Computed values

Task: estimate the a collision-limit estimate on r²SCAN-D4//PBE0-D3(BJ) result for the gas-phase reaction [ZnCl(SMe)]2 → 2 ZnCl(SMe) (remark: not checked against measurements).
Answer: log10 of an upper bound on the high-pressure rate constant in s⁻¹ at 200 °C 4.1, log10 of an upper bound on the high-pressure rate constant in s⁻¹ at 300 °C 6.8 and log10 of an upper bound on the high-pressure rate constant in s⁻¹ at 400 °C 8.6

Task: estimate the HSE06 on r²SCAN+rVV10 geometries result for a free-standing (100) film of 3 cation layers cut from body-centred tetragonal (P42/mnm) GaN (pristine surface, indexed using lattice parameters 5.5, 5.5 and 3.2 Å) (remark: not checked against measurements).
Answer: E_surf (mean of both faces) 1.17 J/m2, ΔE vs. bulk WZ (P63mc) 528.3 meV per cation, energy of the crystal that it was cut from relative to the bulk wurtzite (P63mc) phase 103.4 meV per cation and absolute electrostatic potential energy difference between the vacuum regions on either side of the slab 0.00 eV

Task: estimate the PBEsol on r²SCAN geometries result for Mo migration by the vacancy mechanism in CuAl2 (I4/mcm) (on Al's site, paired with a vacancy of Al) (remark: not checked against measurements; activation energies built on it missed their lab check).
Answer: barrier to migration parallel to the (110) plane 1.28 eV, E_m (3D), upper bound 2.83 eV and highest saddle-point energy for solute jumps, relative to the most stable solute–vacancy pair 1.28 eV

Task: estimate the HSE06 + Boltzmann transport with a constant mean free path result for Na2Li5Sn4 (R-3m) (r2SCAN structure) (remark: the same calculation in r2SCAN missed its lab check; so anisotropic that a polycrystal's value can lie far from the mean; numerically unsure, as it hardly conducts in one direction).
Answer: Hall carrier concentration n_H at 295 K (from the magnitude of the mean R_H) 1.68 ×10²² cm⁻³

Q: What does ωB97M-V/C-PCM//B3LYP-D4 give for Si-O bond breaking by liquid water in a cluster model of HSQ (SiH(OH)₂-OSiH₃) (neat H₂O, associative path, 3 added explicit H₂O) (remark: this method missed its lab check; the change with temperature is unreliable)?
A: The log10 of the Eyring rate constant per bond (s⁻¹) in pure water at 80 °C is -1.9 and the log10 of the Eyring rate constant per bond (s⁻¹) in pure water at 160 °C is -0.9.

Q: What does hybrid DFT (HSE06) give for a Ca atom occupying a Zr lattice site (Ca_Zr) in m-ZrO₂ (lowest-energy configuration for each charge state) (remark: a doubtful state; not checked against measurements)?
A: The change in defect formation energy at -1.5% volumetric strain under hydrostatic deformation, charge state 0 is 100 meV, the change in defect formation energy at +1.5% volumetric strain under hydrostatic deformation, charge state 0 is -95 meV, the ΔE_form (-2% biaxial strain, (001) plane, q = 0) is 264 meV, the ΔE_form (+2% biaxial strain, (001) plane, q = 0) is -281 meV, the formation energy change ΔE_form of the defect in charge state 0 (uniaxial stress ∥ [100], -1% strain) is 38 meV and the formation energy change ΔE_form of the defect in charge state 0 (uniaxial stress ∥ [100], +1% strain) is -46 meV.

Q: What does r²SCAN+rVV10 give for the etch step (*N)2(*NH)GeF + HCl(g) → (*N)2GeClF···*NH2 (HCl adding across the Ge-N back bond (to *NH); Ge in place of the reacting Si atom) on β-Si3N4(0001) with 6.0 NH2 and 6.0 NH per nm² (1.50 nm² cell) (remark: a proton is already shared or passed in the adsorbed state)?
A: The ΔE_ZPE, adsorbed reactant to TS is -0.14 eV and the ΔZPE for reactant adsorption is 0.14 eV.

Task: estimate the r²SCAN+rVV10 result for the band of the bend of OH bonded to two Hf (the lower in wavenumber of 2 such; 2 modes per cell) at the reacting site before the step O-H* + HfCl4 → O-HfCl3* + HCl on hydroxylated (-111) surface of monoclinic HfO₂ with 2.3 terminal OH/nm² and 2.3 bridging OH/nm² (in-plane cell area of 1.3 nm²) (remark: not checked against measurements).
Answer: integrated IR absorption intensity per cell, polarised along the surface normal 60 km/mol

Task: estimate the B2GP-PLYP-D3(BJ)//ωB97X-D3(BJ) result for electron-impact ion-pair formation from gas-phase ZrCl(OH) giving Zr(OH)⁺ and Cl⁻ (remark: not checked against measurements; a ground state's spin is unsure).
Answer: thermodynamic threshold (T = 0 K) 7.86 eV

Task: estimate the harmonic transition-state theory on RPBE//rev-vdW-DF2 result for Cl* + NH₃* → HCl* + NH₂* on Al-terminated Al₃Ta(110).
Answer: log10(k_rev/s⁻¹) at 300 °C, per site at unit coverages 8.7

Q: What does ωB97X-D3(BJ) give for gaseous Pt(SiH3)2(CH3)2 (remark: a species has a lower, rearranged form)?
A: The permanent electric dipole moment (μ) is 1.86 D.

Q: What does DFT (r2SCAN) give for a free-standing 2.9 nm thick (110) film of Mo (Im-3m) (slab of 13 atomic layers, ordered N adlayer (7.1 atoms/nm²) on the top surface) (remark: this method missed its lab check on elements' work functions)?
A: The WF (avg. of top and bottom faces) is 5.07 eV.

Task: estimate the DFT (PBEsol) result for the band of the N-H stretch of weakly hydrogen-bonded NH bonded to two Si (one mode per cell) at the reacting site after the step N-H* + SiMe3(NMe2) → N-SiMe3* + HNMe2 on α-cristobalite SiO₂(101) with a surface NH₂ density of 4.9 nm⁻² (in-plane cell area of 1.6 nm²) (remark: not checked against measurements; one of several forms of this termination; the product may have lower forms; rough, from few k-points).
Answer: absolute IR intensity A per cell (E ∥ surface, both directions summed) 560 km/mol

Task: estimate the r²SCAN+rVV10 result for the band of the symmetric C-H stretch of CH3 bonded to Si (3 modes per cell) at the reacting site after the step O-H* + SiMe3(NMe2) → O-SiMe3* + HNMe2 on amorphous Al₂O₃ slab bearing 7.2 OH per square nanometer of surface (in-plane cell area of 1.1 nm²) (remark: such values missed their lab check in r2SCAN+rVV10; one small patch, and a learned potential made the glass; the product may have lower forms).
Answer: intensity-weighted centroid of the harmonic frequencies 3002 cm^-1, Morse-estimated fundamental ν_01 2874 cm^-1 and harmonic vibrational frequency upon H-to-D isotopic substitution 2156 cm^-1

Task: estimate the r²SCAN+rVV10 result for the etch step (*Ge)GeCl3 → *GeCl + GeCl2(g) (GeCl2 leaving; once the site has reacted with 2 Cl2) on Si₀.₅Ge₀.₅(100) (2×1) reconstruction with one Cl on each atom of the dimers (one Ge at the site starts with bonds of 2.17, 2.17 and 2.18 Å to Cl and 2.57 Å to another Ge, simulation cell of 1.22 nm²) (remark: this method missed its lab check on barriers; a lower path may exist; includes the strain of a crowded layer; one random arrangement of the alloy).
Answer: energy barrier 0.46 eV, E_a,rev (from the adsorbed products) 0.67 eV and overall barrier including desorption (largest rise from any state to a later one) 0.48 eV

Q: What does DFT-LDA give for wurtzite-structure GaN with 6.25% cation-site occupancy by germanium and 2.08% charge-compensating metal-site vacancies (zero stress, single Ga₄₄Ge₃N₄₈ SQS, monodomain state) (remark: not checked against measurements)?
A: The elastic constant C11 is 350 GPa, the elastic constant C12 is 131 GPa, the elastic constant C13 is 96 GPa, the elastic constant C33 is 390 GPa and the elastic constant C44 is 93 GPa.

Q: What does r²SCAN molecular dynamics give for the recoil ejection of SiF from the surface of initially bare Si(100), with buckled dimers (p(2×2)), then modified (added F: 3.4 per nm²) (kick along the outward normal to the group SiF as a whole, which has 3 Si-Si bonds to the surface and whose Si lies 1.52 Å below the highest atom, 1.18 nm² cell at 0 K, one trajectory after a recoil of 8.549 eV)?
A: The force pulling the SiF fragment back toward the surface at 8.97 fs is 3.54 eV/Å, the force pulling the SiF fragment back toward the surface at 18.73 fs is 4.67 eV/Å, the force pulling the SiF fragment back toward the surface at 30.37 fs is 3.13 eV/Å, the force pulling the SiF fragment back toward the surface at 45.29 fs is 1.19 eV/Å, the force pulling the SiF fragment back toward the surface at 64.11 fs is 1.23 eV/Å and the force pulling the SiF fragment back toward the surface at 82.23 fs is 1.05 eV/Å.

Task: estimate the HSE06//r²SCAN+rVV10 result for the fluorinated (0001) face of wurtzite-structure ZnO bearing 5.6 fluorine bridges per square nanometer, plus 2 fluorine atoms in place of each of 2.8 oxygen atoms per square nanometer (surface area of 1.08 nm² per cell) (remark: a rebuilt layer, which a real surface needn't reach; the polar slab has an unscreened field).
Answer: vacuum level offset between the modified and unmodified surfaces (modified minus unmodified), referenced to the bulk-like region of the slab 0.61 eV

Q: What does DD-RSH-CAM give for Ar at an interstitial site (Arᵢ) in 3C-SiC (F-43m) (remark: the carriers may be the host's own; a lower state may be missing; this method missed its lab check on levels)?
A: The emission linewidth at 300 K for hole capture by the +1 charge state is 0.39 eV.

Task: estimate the DFT (r2SCAN) result for an O atom (bonded to 1 In, 2 Ga and 1 Zn at 1.82 to 2.30 Å) in amorphous In-Ga-Zn oxide (In:Ga:Zn = 2:2:1) (defect-free, quenched sample 4) (remark: such values missed their lab check; a learned potential made the glass).
Answer: ¹⁷O NMR quadrupolar coupling parameter C_Q -3.65 MHz and quadrupole asymmetry parameter η 0.64

Task: estimate the B2GP-PLYP-D3(BJ)//ωB97X-D3(BJ) result for the gas-phase dissociative electron attachment e⁻ + ZnMe(NC4H8) → ZnMe⁻ + NC4H8 (ligand: pyrrolidino) (remark: not checked against measurements).
Answer: thermodynamic threshold (T = 0 K) 2.20 eV

Task: estimate the DFT (r2SCAN) result for an O atom (bonded to 3 In; 3.06 Å from the defect) at interstitial H (charge -1; as H on metal; nearest metals Zn at 1.6 Å, In at 2.1 Å, Zn at 2.8 Å, In at 3.0 Å and Ga at 3.3 Å) in InGaZnO₄ in the amorphous state (remark: such values missed their lab check; a learned potential made the glass; usually not the lowest form at this charge).
Answer: ¹⁷O NMR quadrupolar coupling parameter C_Q 4.75 MHz and quadrupole asymmetry parameter η 0.67

Task: estimate the CCSD(T)//PBE0-D3(BJ) result for the gas-phase reaction SiH3Me + H2O → SiH2Me(OH) + H2.
Answer: 298 K reaction enthalpy -80.3 kJ/mol

Task: estimate the rev-vdW-DF2 result for Te_Ga in free-standing monolayer GaTe.
Answer: most stable charge state for E_F at midgap 0.00 e